Relaxed structures from a DFT study of these cases:
- an N vacancy with added H near the interface of Si3N4 on the polar faces of GaN
- an N vacancy near the interface of Si3N4 on the polar faces of GaN

They can include metastable forms and reference structures, such as a clean host or a free molecule. Learned potentials proposed many of the starting structures, and made any amorphous part.

A periodic cell (Ga75H22N145Si50), relaxed in r2SCAN:
292
Lattice="11.4786 0 0 -0.4415 11.4701 0 -0.2932 -0.2245 23.9293" pbc="T T T"
H 7.206 10.321 0.015
N 10.153 1.227 0.445
N 0.028 6.621 0.554
N 9.18 4.399 0.689
N 1.672 0.43 0.839
N 6.982 1.968 0.795
N 3.834 2.711 0.833
N 0.758 3.559 0.838
N 6.125 4.982 0.759
N 2.151 8.856 0.831
N 10.525 9.632 0.78
N 4.3 11.085 0.773
N 3.044 5.776 0.865
N 8.291 7.355 0.922
N 5.248 8.078 0.887
N 7.401 10.406 1.002
Ga 8.727 2.498 1.248
Ga 10.122 7.837 1.345
Ga 9.216 10.971 1.308
Ga 6.516 0.278 1.447
Ga 3.362 0.899 1.443
Ga 0.391 1.677 1.363
Ga 5.681 3.174 1.405
Ga 10.945 4.869 1.421
Ga 4.74 6.261 1.407
Ga 1.773 7.029 1.373
Ga 0.825 10.182 1.384
Ga 2.575 4.083 1.462
Ga 7.837 5.559 1.455
Ga 6.983 8.617 1.548
Ga 3.9 9.338 1.486
N 0.332 1.751 3.338
N 8.772 2.515 3.267
N 10.945 4.84 3.341
N 10.081 7.853 3.308
N 9.194 10.947 3.289
N 6.505 0.209 3.397
N 3.447 0.957 3.396
N 5.628 3.271 3.363
N 2.545 4.011 3.407
N 7.851 5.558 3.376
N 4.787 6.326 3.38
N 1.666 7.097 3.355
N 3.879 9.373 3.406
N 0.788 10.131 3.359
N 6.974 8.623 3.454
Ga 1.655 0.459 3.983
Ga 10.064 1.247 3.985
Ga 6.986 2.01 3.954
Ga 3.875 2.743 4.023
Ga 0.777 3.52 4.001
Ga 9.188 4.278 3.981
Ga 6.074 5.041 4.014
Ga 2.997 5.816 3.986
Ga -0.079 6.611 4.018
Ga 8.323 7.345 4.01
Ga 5.199 8.093 4.048
Ga 2.092 8.869 4.022
Ga 10.501 9.655 3.968
Ga 7.428 10.44 3.995
Ga 4.314 11.168 4.047
N 10.054 1.244 5.947
N 6.967 2.012 5.923
N 9.182 4.295 5.932
N 10.485 9.664 5.928
N 7.413 10.439 5.945
N 1.647 0.474 5.957
N 3.862 2.761 5.974
N 0.769 3.534 5.958
N 6.072 5.053 5.955
N 2.977 5.826 5.955
N -0.109 6.602 5.967
N 8.3 7.363 5.951
N 5.18 8.114 5.981
N 2.085 8.887 5.974
N 4.299 11.178 5.989
Ga 6.515 0.234 6.583
Ga 3.405 0.985 6.616
Ga 0.337 1.753 6.617
Ga 8.724 2.514 6.579
Ga 5.631 3.266 6.59
Ga 2.538 4.041 6.601
Ga 10.94 4.814 6.605
Ga 7.842 5.569 6.554
Ga 4.742 6.319 6.596
Ga 1.662 7.101 6.61
Ga 10.058 7.897 6.598
Ga 6.957 8.65 6.555
Ga 3.85 9.392 6.603
Ga 0.761 10.168 6.613
Ga 9.175 10.933 6.598
N 6.487 0.235 8.54
N 8.71 2.527 8.528
N 5.613 3.271 8.54
N 7.829 5.586 8.488
N 4.734 6.317 8.545
N 10.039 7.934 8.549
N 6.928 8.671 8.492
N 3.83 9.389 8.544
N 3.39 0.993 8.571
N 0.337 1.761 8.587
N 2.532 4.045 8.56
N 10.945 4.832 8.566
N 1.643 7.108 8.569
N 0.752 10.168 8.585
N 9.166 10.942 8.555
Ga 9.152 4.326 9.132
Ga 8.252 7.387 9.088
Ga 5.175 8.116 9.123
Ga 10.034 1.259 9.189
Ga 6.943 2.016 9.177
Ga 3.849 2.773 9.222
Ga 0.789 3.542 9.241
Ga 6.081 5.048 9.161
Ga 2.964 5.823 9.201
Ga -0.145 6.649 9.19
Ga 2.075 8.892 9.208
Ga 7.387 10.443 9.156
Ga 4.267 11.174 9.17
Ga 1.646 0.467 9.265
Ga 10.477 9.703 9.283
N 8.197 7.426 10.981
N 10.01 1.29 11.125
N 6.939 2.015 11.136
N 9.149 4.374 11.056
N 6.096 5.03 11.112
N -0.2 6.725 11.149
N 5.164 8.092 11.058
N 7.366 10.47 11.104
N 4.22 11.13 11.11
N 1.639 0.441 11.232
N 3.844 2.776 11.177
N 0.793 3.562 11.237
N 2.948 5.836 11.163
N 2.077 8.866 11.183
N 10.469 9.784 11.322
Ga 6.414 0.233 11.694
Ga 8.717 2.598 11.713
Ga 10.912 4.895 11.65
Ga 7.836 5.682 11.715
Ga 4.761 6.303 11.7
Ga 1.592 7.093 11.745
Ga 6.915 8.673 11.657
Ga 3.869 9.326 11.738
Ga 0.295 1.739 11.843
Ga 5.618 3.259 11.791
Ga 3.405 0.98 11.874
Ga 2.576 4.067 11.931
Ga 9.847 8.02 11.852
Ga 9.053 11.062 11.87
Ga 0.836 10.129 11.969
H 3.479 1.02 13.43
H 0.18 1.532 13.38
N 6.15 0.046 13.556
N 8.893 2.917 13.569
N 10.883 5.063 13.605
N 8.304 5.911 13.58
N 5.066 6.215 13.599
N 6.741 8.8 13.568
N 5.556 3.223 13.799
N 2.939 4.418 13.839
N 1.498 6.964 13.804
N 3.974 8.734 13.762
N 8.894 -0.118 13.895
H 2.034 6.067 13.935
H 6.534 3.412 14.049
H 0.049 4.343 13.96
N 1.404 9.648 13.976
Si 9.169 4.537 14.083
Si 9.079 7.451 14.054
H 4.137 9.689 14.124
Si 5.48 7.754 14.195
Si 6.871 10.445 14.219
Si 4.616 4.714 14.347
Si -0.23 6.636 14.435
H 9.211 10.908 14.446
H 0.522 2.565 14.519
Si 2.395 8.336 14.543
Si 5.797 1.265 14.719
Si 8.698 1.639 14.753
N 0.612 3.314 15.21
Si 2.228 3.856 15.31
Si 0.88 10.535 15.277
N 1.544 0.738 15.496
N 7.212 1.664 15.486
N 10.675 10.587 15.723
N 3.42 2.692 15.822
N 9.267 4.34 15.751
N 8.688 7.974 15.751
N 4.697 0.399 15.909
N 10.089 1.781 15.866
N 5.785 7.648 15.89
N 6.639 10.162 15.891
N 4.751 4.814 16.083
Si 10.625 3.396 16.177
N -0.264 6.701 16.155
N 2.867 8.003 16.189
Si -0.111 0.762 16.271
Si 3.058 1.128 16.262
H 9.13 5.129 16.366
N 2 5.203 16.436
Si 7.165 8.583 16.392
Si 9.902 7.57 16.936
Si 4.465 7.906 16.913
N 1.338 9.985 16.913
Si 5.353 10.841 16.896
Si 4.591 3.301 16.967
H 6.469 2.061 17.051
Si 3.513 5.364 17.215
Si 0.566 5.638 17.262
Si -0.309 10.181 17.344
N 4.314 9.545 17.538
N 11.091 4.126 17.642
Si 2.575 9.137 17.628
N 5.722 2.319 17.733
H 6.845 6.018 17.83
N 2.619 1.33 17.909
N -0.11 0.303 18.015
N 10.403 8.875 17.995
N 9.425 6.418 18.098
N 4.135 6.669 18.105
N 7.188 8.732 18.122
N 6.911 0.08 18.174
N 3.547 3.966 18.189
H 2.059 0.597 18.319
H 8.776 2.077 18.601
N 0.653 6.665 18.669
Si 7.954 5.958 18.795
Si 2.707 2.703 18.926
Si 7.435 10.328 18.872
Si 5.962 1.24 19.14
N 9.637 2.153 19.14
Si 10.069 3.829 19.074
N 8.374 4.393 19.335
Si 10.392 0.653 19.434
Si 10.586 6.464 19.405
N 2.141 8.815 19.355
N 9.033 10.629 19.52
Si 6.548 8.101 19.698
Si 10.164 9.26 19.684
Si 4.325 6.251 19.836
N 5.011 -0.09 19.947
N 1.328 3.002 19.958
Si 1.65 7.235 19.994
N 3.827 2.28 20.129
N 10.93 4.92 20.101
N 5.465 4.871 20.171
N 7.53 6.834 20.244
N 2.624 5.835 20.302
N 9.938 7.733 20.347
N 4.941 7.904 20.264
N 6.68 9.725 20.3
N 6.426 2.439 20.377
Si 7.137 4.004 20.439
N 2.173 0.294 20.505
Si 1.145 4.619 20.622
N 0.013 9.857 20.646
Si 1.756 10.04 20.597
Si 3.807 0.72 20.789
Si 4.921 3.337 20.754
Si 4.819 9.717 20.793
N 11.017 0.918 21.142
Si 1.16 1.575 21.051
H -0.345 10.676 21.154
Si 8.715 7.342 21.48
N 0.744 7.344 21.604
H 0.214 8.215 21.562
N 3.175 9.852 21.679
Si 7.29 10.069 21.908
N 8.389 0.261 22.134
N 7.377 4.283 22.177
N 0.791 4.807 22.331
N 8.228 8.721 22.323
N 4.533 3.619 22.41
N 9.563 6.002 22.374
N 5.563 10.134 22.396
H 7.579 0.804 22.458
N 4.099 0.923 22.469
Si 9.818 1.243 22.5
N 1.689 2.282 22.538
N 10.129 3.016 22.523
H 5.509 6.11 22.554
Si -0.146 6.216 22.666
Si 8.978 4.377 22.843
Si 5.796 4.711 22.937
Si 3.442 2.391 23.04
Si 0.39 3.33 23.045
Si 4.077 10.812 22.952
H 1.912 8.622 23.738
H 10.158 9.389 23.688
H 7.945 7.288 23.84
H 4.991 7.906 23.796

A periodic cell (Ga75H22N145Si50), relaxed in r2SCAN:
292
Lattice="11.4786 0 0 -0.4415 11.4701 0 -0.2932 -0.2245 23.9293" pbc="T T T"
H 7.209 10.316 0.013
N 10.153 1.226 0.445
N 0.027 6.62 0.554
N 9.18 4.399 0.689
N 1.673 0.429 0.832
N 6.983 1.966 0.791
N 3.835 2.709 0.834
N 0.757 3.557 0.839
N 6.126 4.981 0.761
N 2.151 8.854 0.83
N 10.525 9.631 0.779
N 4.301 11.082 0.773
N 3.044 5.774 0.859
N 8.292 7.354 0.921
N 5.249 8.076 0.886
N 7.402 10.403 1
Ga 8.725 2.497 1.253
Ga 10.121 7.837 1.349
Ga 9.216 10.968 1.311
Ga 6.518 0.276 1.449
Ga 3.361 0.896 1.445
Ga 0.392 1.673 1.366
Ga 5.683 3.172 1.407
Ga 10.945 4.866 1.425
Ga 4.739 6.259 1.41
Ga 1.775 7.027 1.375
Ga 0.826 10.181 1.385
Ga 2.577 4.082 1.464
Ga 7.837 5.56 1.459
Ga 3.9 9.335 1.489
Ga 6.982 8.615 1.55
N 0.332 1.747 3.337
N 8.772 2.513 3.267
N 10.945 4.837 3.341
N 10.08 7.851 3.308
N 9.194 10.944 3.288
N 6.505 0.206 3.397
N 3.447 0.954 3.395
N 5.628 3.268 3.363
N 2.545 4.009 3.405
N 7.851 5.556 3.377
N 4.786 6.323 3.379
N 1.666 7.094 3.353
N 3.879 9.37 3.406
N 0.788 10.128 3.357
N 6.973 8.62 3.454
Ga 1.656 0.455 3.987
Ga 10.064 1.243 3.987
Ga 6.985 2.006 3.957
Ga 3.874 2.74 4.024
Ga 0.778 3.517 4.003
Ga 9.187 4.275 3.984
Ga 6.074 5.038 4.016
Ga 2.996 5.814 3.988
Ga -0.08 6.608 4.02
Ga 8.323 7.343 4.013
Ga 2.091 8.867 4.024
Ga 10.502 9.653 3.971
Ga 7.428 10.436 3.998
Ga 4.314 11.164 4.049
Ga 5.198 8.09 4.051
N 10.053 1.239 5.946
N 6.967 2.007 5.923
N 9.18 4.291 5.932
N 10.485 9.66 5.928
N 7.413 10.434 5.946
N 1.646 0.469 5.957
N 3.861 2.757 5.971
N 0.769 3.53 5.957
N 6.071 5.05 5.954
N 2.976 5.823 5.952
N -0.11 6.599 5.965
N 8.299 7.36 5.951
N 5.179 8.111 5.982
N 2.084 8.884 5.972
N 4.299 11.173 5.989
Ga 6.514 0.229 6.586
Ga 3.404 0.981 6.618
Ga 0.337 1.748 6.618
Ga 8.723 2.509 6.579
Ga 5.63 3.262 6.589
Ga 2.539 4.039 6.602
Ga 10.94 4.81 6.606
Ga 7.841 5.566 6.556
Ga 4.739 6.315 6.599
Ga 1.661 7.098 6.611
Ga 10.057 7.894 6.601
Ga 6.955 8.646 6.559
Ga 3.847 9.388 6.608
Ga 0.762 10.163 6.619
Ga 9.176 10.928 6.602
N 6.485 0.228 8.54
N 8.709 2.52 8.526
N 5.612 3.265 8.536
N 7.826 5.583 8.488
N 4.73 6.312 8.545
N 10.038 7.931 8.549
N 6.927 8.665 8.494
N 3.826 9.382 8.547
N 3.39 0.989 8.57
N 0.336 1.754 8.584
N 2.533 4.044 8.557
N 10.943 4.825 8.564
N 1.642 7.104 8.561
N 0.752 10.163 8.587
N 9.166 10.936 8.558
Ga 9.149 4.32 9.127
Ga 8.253 7.384 9.091
Ga 5.172 8.11 9.126
Ga 10.034 1.254 9.19
Ga 6.94 2.01 9.176
Ga 3.847 2.77 9.222
Ga 0.793 3.535 9.236
Ga 6.076 5.042 9.159
Ga 2.956 5.823 9.212
Ga -0.141 6.646 9.189
Ga 2.07 8.88 9.222
Ga 7.386 10.438 9.159
Ga 4.263 11.167 9.174
Ga 1.647 0.461 9.267
Ga 10.479 9.698 9.29
N 8.199 7.423 10.986
N 10.01 1.284 11.127
N 6.937 2.007 11.132
N 9.14 4.364 11.05
N 6.089 5.021 11.107
N -0.202 6.713 11.135
N 5.164 8.084 11.058
N 7.365 10.465 11.107
N 4.217 11.124 11.113
N 1.64 0.441 11.23
N 3.842 2.776 11.171
N 0.797 3.554 11.227
N 2.939 5.84 11.165
N 2.069 8.852 11.186
N 10.472 9.777 11.33
Ga 10.912 4.884 11.612
Ga 6.409 0.227 11.693
Ga 8.713 2.589 11.71
Ga 7.823 5.675 11.703
Ga 4.75 6.294 11.701
Ga 6.912 8.667 11.659
Ga 3.858 9.314 11.732
Ga 0.3 1.736 11.838
Ga 5.613 3.249 11.787
Ga 1.579 7.078 11.824
Ga 9.859 8.004 11.847
Ga 3.404 0.983 11.875
Ga 2.576 4.077 11.94
Ga 9.056 11.054 11.867
Ga 0.851 10.132 11.986
H 3.486 1.04 13.431
H 0.18 1.538 13.379
N 6.154 0.061 13.557
N 8.883 2.91 13.573
N 10.873 5.038 13.566
N 8.282 5.894 13.568
N 5.089 6.193 13.593
N 6.727 8.801 13.57
N 5.58 3.197 13.808
N 2.983 4.344 13.82
N 1.36 7.086 13.782
N 3.955 8.703 13.752
N 8.89 -0.12 13.899
H 0.059 4.333 13.908
H 6.562 3.395 14.037
N 1.48 9.77 13.963
Si 9.169 4.535 14.056
Si 9.092 7.402 14.063
H 4.105 9.657 14.118
Si 5.465 7.741 14.181
Si 6.861 10.446 14.213
Si 4.621 4.696 14.336
Si -0.204 6.619 14.327
H 9.208 10.906 14.448
H 0.532 2.576 14.513
Si 2.339 8.325 14.486
Si 5.798 1.292 14.708
Si 8.693 1.632 14.753
N 0.62 3.331 15.2
Si 2.241 3.873 15.28
Si 0.895 10.581 15.272
N 1.534 0.777 15.528
N 7.215 1.664 15.5
N 9.335 4.404 15.725
N 10.679 10.605 15.723
N 3.42 2.706 15.844
N 8.676 7.958 15.759
N 4.697 0.416 15.909
N 10.084 1.799 15.871
N 5.761 7.647 15.884
N 6.633 10.163 15.889
N 4.756 4.816 16.082
Si 10.639 3.404 16.156
N -0.152 6.803 16.192
N 2.815 8.009 16.182
Si -0.114 0.782 16.278
Si 3.064 1.144 16.273
H 0.652 7.445 16.298
H 9.081 5.129 16.378
Si 7.139 8.58 16.384
N 1.997 5.19 16.458
Si 4.43 7.905 16.892
N 1.327 9.994 16.912
Si 5.348 10.85 16.884
H 6.473 2.058 17.049
Si 4.6 3.304 16.971
Si 9.854 7.618 16.975
Si 3.522 5.359 17.213
Si 0.591 5.55 17.335
Si -0.312 10.207 17.345
N 4.305 9.548 17.52
N 11.082 4.11 17.648
Si 2.573 9.156 17.624
N 5.733 2.324 17.738
H 6.858 6.017 17.812
N 2.635 1.326 17.925
N -0.117 0.318 18.025
N 10.411 8.893 18.005
N 9.439 6.41 18.086
N 4.122 6.675 18.1
N 7.191 8.728 18.117
N 6.91 0.079 18.173
N 3.561 3.971 18.203
H 2.069 0.598 18.332
H 8.777 2.072 18.593
N 0.66 6.654 18.674
Si 7.956 5.96 18.789
Si 2.717 2.705 18.931
Si 7.433 10.327 18.868
Si 5.967 1.242 19.139
Si 10.058 3.82 19.095
N 9.623 2.15 19.155
N 8.375 4.398 19.334
Si 10.387 0.654 19.447
Si 10.591 6.462 19.413
N 2.129 8.819 19.355
N 9.03 10.628 19.526
Si 6.545 8.102 19.692
Si 10.164 9.27 19.702
Si 4.326 6.251 19.83
N 5.011 -0.088 19.946
N 1.33 3.006 19.957
Si 1.658 7.237 20.005
N 3.826 2.283 20.142
N 10.933 4.917 20.1
N 5.468 4.874 20.17
N 7.535 6.836 20.232
N 2.626 5.835 20.309
N 9.937 7.732 20.34
N 4.94 7.904 20.259
N 6.679 9.724 20.296
N 6.428 2.441 20.379
Si 7.135 4.008 20.441
N 2.173 0.294 20.508
Si 1.153 4.616 20.633
Si 1.755 10.042 20.604
N 0.011 9.859 20.665
Si 3.809 0.72 20.791
Si 4.924 3.339 20.758
Si 4.82 9.72 20.792
N 11.018 0.919 21.146
Si 1.161 1.577 21.053
H -0.343 10.683 21.169
Si 8.715 7.34 21.479
N 0.742 7.342 21.604
H 0.216 8.216 21.566
N 3.176 9.851 21.679
Si 7.29 10.071 21.906
N 8.389 0.261 22.134
N 7.379 4.288 22.176
N 0.789 4.807 22.334
N 8.231 8.722 22.314
N 4.536 3.621 22.413
N 9.564 6.002 22.369
N 5.563 10.133 22.392
H 7.58 0.802 22.463
N 4.1 0.921 22.471
Si 9.817 1.243 22.508
N 1.691 2.285 22.537
N 10.13 3.016 22.522
H 5.51 6.11 22.555
Si -0.146 6.216 22.673
Si 8.978 4.377 22.846
Si 5.797 4.713 22.942
Si 3.445 2.39 23.042
Si 0.39 3.328 23.049
Si 4.079 10.811 22.955
H 1.914 8.621 23.738
H 10.159 9.387 23.688
H 7.945 7.285 23.84
H 4.99 7.904 23.796

A periodic cell (Ga75H22N145Si50, charge +2), relaxed in HSE06:
292
Lattice="11.4786 0 0 -0.4415 11.4701 0 -0.2932 -0.2245 23.9293" pbc="T T T"
H 7.26 10.294 0.029
N 10.163 1.232 0.449
N 0.031 6.632 0.538
N 9.185 4.407 0.686
N 6.998 1.966 0.823
N 3.843 2.715 0.841
N 0.764 3.569 0.837
N 6.133 4.982 0.765
N 2.17 8.859 0.847
N 10.542 9.638 0.8
N 4.308 11.089 0.779
N 1.689 0.434 0.868
N 3.058 5.778 0.893
N 8.31 7.358 0.936
N 5.27 8.079 0.912
N 7.423 10.401 1.017
Ga 8.742 2.502 1.258
Ga 9.235 10.972 1.327
Ga 0.407 1.683 1.364
Ga 5.695 3.174 1.414
Ga 10.953 4.877 1.418
Ga 4.756 6.263 1.425
Ga 1.783 7.032 1.371
Ga 10.138 7.842 1.358
Ga 0.844 10.184 1.403
Ga 6.536 0.269 1.454
Ga 3.38 0.902 1.459
Ga 2.585 4.084 1.471
Ga 7.848 5.563 1.462
Ga 3.921 9.339 1.502
Ga 7.004 8.614 1.573
N 0.358 1.743 3.346
N 8.803 2.507 3.281
N 10.97 4.834 3.344
N 10.11 7.846 3.325
N 9.224 10.938 3.311
N 6.54 0.194 3.411
N 3.481 0.948 3.413
N 5.659 3.263 3.378
N 2.573 4.001 3.417
N 7.88 5.55 3.387
N 4.821 6.317 3.4
N 1.694 7.091 3.363
N 3.914 9.364 3.425
N 0.818 10.123 3.379
N 7.01 8.612 3.479
Ga 1.687 0.452 3.984
Ga 10.095 1.237 3.995
Ga 7.018 1.996 3.955
Ga 3.907 2.734 4.027
Ga 0.805 3.51 3.997
Ga 9.215 4.269 3.986
Ga 6.11 5.029 4.025
Ga 3.028 5.807 3.979
Ga -0.048 6.601 4.021
Ga 8.357 7.333 4.023
Ga 2.126 8.862 4.028
Ga 10.534 9.646 3.982
Ga 7.462 10.427 4.015
Ga 5.236 8.084 4.064
Ga 4.35 11.158 4.058
N 7.014 1.986 5.938
N 9.221 4.276 5.949
N 1.692 0.455 5.969
N 10.097 1.22 5.969
N 3.909 2.741 5.984
N 0.812 3.51 5.962
N 6.126 5.032 5.976
N 3.027 5.806 5.957
N -0.061 6.582 5.979
N 8.351 7.343 5.975
N 5.237 8.096 6.007
N 2.134 8.874 5.988
N 10.532 9.644 5.952
N 7.461 10.411 5.977
N 4.349 11.159 6.009
Ga 6.567 0.209 6.594
Ga 3.451 0.965 6.614
Ga 0.385 1.729 6.616
Ga 8.768 2.49 6.582
Ga 5.68 3.241 6.587
Ga 2.583 4.02 6.587
Ga 10.986 4.787 6.59
Ga 7.892 5.555 6.572
Ga 4.792 6.298 6.591
Ga 1.717 7.083 6.593
Ga 10.109 7.876 6.602
Ga 7.014 8.622 6.584
Ga 3.902 9.372 6.606
Ga 0.81 10.151 6.618
Ga 9.222 10.909 6.614
N 8.767 2.493 8.547
N 7.893 5.572 8.531
N 7.013 8.62 8.549
N 6.557 0.194 8.567
N 3.449 0.964 8.581
N 0.394 1.724 8.601
N 5.674 3.236 8.552
N 2.586 4.013 8.558
N 11.002 4.791 8.561
N 4.799 6.287 8.55
N 1.722 7.085 8.557
N 10.118 7.9 8.573
N 3.902 9.357 8.558
N 0.81 10.145 8.613
N 9.224 10.9 8.595
Ga 9.215 4.291 9.118
Ga 6.134 5.014 9.146
Ga -0.052 6.599 9.135
Ga 8.356 7.358 9.14
Ga 5.241 8.079 9.126
Ga 10.094 1.224 9.19
Ga 7 1.978 9.181
Ga 3.904 2.746 9.204
Ga 0.845 3.505 9.223
Ga 3.03 5.788 9.172
Ga 2.142 8.867 9.196
Ga 7.448 10.401 9.188
Ga 4.328 11.146 9.161
Ga 1.711 0.442 9.273
Ga 10.543 9.664 9.292
N 10.071 1.234 11.14
N 9.216 4.334 11.059
N 6.154 4.985 11.118
N 3.027 5.787 11.137
N -0.049 6.629 11.095
N 8.389 7.382 11.102
N 5.254 8.043 11.078
N 4.285 11.097 11.107
N 7 1.964 11.161
N 3.902 2.753 11.175
N 0.843 3.515 11.236
N 2.153 8.843 11.18
N 7.431 10.395 11.172
N 1.719 0.417 11.27
N 10.541 9.707 11.417
Ga 10.981 4.835 11.629
Ga 6.477 0.164 11.714
Ga 8.779 2.553 11.689
Ga 7.888 5.605 11.668
Ga 4.816 6.251 11.697
Ga 1.718 7.059 11.702
Ga 7 8.593 11.68
Ga 3.946 9.295 11.714
Ga 0.356 1.702 11.848
Ga 5.672 3.213 11.768
Ga 10.128 7.866 11.832
Ga 3.495 0.958 11.851
Ga 2.614 4.035 11.904
Ga 9.118 11.011 11.881
Ga 0.924 10.107 11.994
H 3.749 1.111 13.446
H 0.212 1.52 13.393
N 6.087 0.011 13.548
N 8.956 2.956 13.544
N 10.816 5.203 13.578
N 8.155 5.786 13.612
N 4.997 6.111 13.609
N 6.937 8.273 13.584
N 4.059 8.718 13.746
N 2.894 4.369 13.812
N 1.528 7.018 13.755
N 9.012 0.009 13.945
N 5.54 3.143 13.866
H -0.004 4.542 14.044
H 2.002 6.109 13.951
N 1.461 9.695 13.972
H 6.506 3.389 14.105
Si 9.195 4.549 14.083
H 4.3 9.658 14.102
Si -0.261 6.84 14.218
Si 8.211 7.349 14.206
Si 5.445 7.622 14.206
Si 4.532 4.654 14.367
H 0.441 2.645 14.45
Si 2.441 8.378 14.521
H 9.304 10.992 14.507
Si 5.571 1.338 14.574
Si 6.942 11.213 14.621
Si 8.829 1.725 14.716
N 0.538 3.397 15.139
N 7.24 1.403 15.265
Si 2.162 3.889 15.288
Si 0.871 10.561 15.266
N 1.519 0.769 15.487
N 9.214 4.328 15.742
N 10.657 10.625 15.685
N 3.356 2.73 15.818
N 8.502 7.921 15.796
N 4.643 0.458 15.895
N 10.099 1.828 15.903
N 5.709 7.656 15.906
N 6.577 10.197 15.914
N -0.408 6.82 15.959
N 4.682 4.832 16.087
Si 10.613 3.444 16.181
N 2.825 8.032 16.172
Si -0.107 0.788 16.279
Si 3.009 1.167 16.271
H 9.062 5.105 16.371
N 1.934 5.268 16.377
Si 7.033 8.634 16.436
Si 9.813 7.604 16.899
Si 4.395 7.927 16.924
N 1.283 9.999 16.893
Si 5.264 10.882 16.927
Si 4.513 3.336 16.978
H 6.407 2.065 17.068
Si 0.48 5.751 17.147
Si 3.427 5.396 17.207
Si -0.363 10.199 17.317
N 4.246 9.578 17.519
N 11.07 4.222 17.6
Si 2.515 9.163 17.621
N 5.663 2.351 17.708
H 6.813 6.046 17.822
N 2.568 1.361 17.907
N 10.287 8.919 17.935
N -0.14 0.317 17.998
N 9.395 6.432 18.054
N 4.058 6.696 18.1
N 7.098 8.777 18.138
N 6.831 0.129 18.169
N 3.466 3.996 18.181
H 2.045 0.613 18.336
N 0.593 6.764 18.554
H 8.704 2.156 18.783
Si 7.926 5.99 18.785
Si 2.669 2.719 18.942
Si 7.364 10.378 18.879
N 9.664 2.215 19.103
Si 10.063 3.892 19.054
Si 5.873 1.286 19.157
N 8.362 4.432 19.333
N 2.107 8.844 19.333
Si 10.37 0.69 19.427
Si 10.564 6.517 19.361
N 8.976 10.683 19.487
Si 10.095 9.301 19.647
Si 6.505 8.127 19.717
Si 4.277 6.274 19.831
N 4.972 -0.08 19.945
Si 1.595 7.264 19.932
N 1.31 3.027 19.974
N 3.851 2.271 20.081
N 10.942 4.987 20.057
N 5.421 4.9 20.163
N 7.498 6.857 20.23
N 2.557 5.86 20.251
N 9.884 7.769 20.3
N 4.896 7.926 20.256
N 6.641 9.754 20.307
N 6.409 2.483 20.354
Si 7.113 4.051 20.439
N 2.138 0.321 20.496
Si 1.131 4.656 20.617
N -0.031 9.891 20.577
Si 1.717 10.064 20.581
Si 3.773 0.72 20.801
Si 4.901 3.359 20.755
Si 4.78 9.74 20.801
N 10.992 0.931 21.138
Si 1.131 1.598 21.062
H -0.386 10.706 21.093
N 0.686 7.357 21.529
Si 8.69 7.363 21.467
H 0.143 8.218 21.486
N 3.138 9.888 21.665
Si 7.261 10.091 21.914
N 8.371 0.275 22.151
N 7.362 4.307 22.171
N 0.771 4.827 22.318
N 8.197 8.736 22.307
N 4.514 3.627 22.407
N 9.545 6.021 22.352
N 5.529 10.145 22.393
H 7.569 0.816 22.49
N 4.074 0.936 22.471
Si 9.806 1.253 22.516
N 1.678 2.3 22.54
N 10.122 3.029 22.523
H 5.48 6.111 22.56
Si -0.17 6.232 22.644
Si 8.969 4.392 22.841
Si 5.783 4.717 22.945
Si 0.379 3.35 23.046
Si 4.056 10.827 22.96
Si 3.428 2.402 23.052
H 10.186 9.4 23.711
H 5.017 7.907 23.824
H 1.933 8.64 23.757
H 7.964 7.29 23.856
